Computed values

When a sheet of MoReS4 (+1.5% biaxial strain in its plane) is calculated with MACE-MPA-0 (machine-learned potential), the energy relative to the unstrained cell is 8.373 meV/atom and the mean in-plane stress, positive in tension is 2.868 N/m.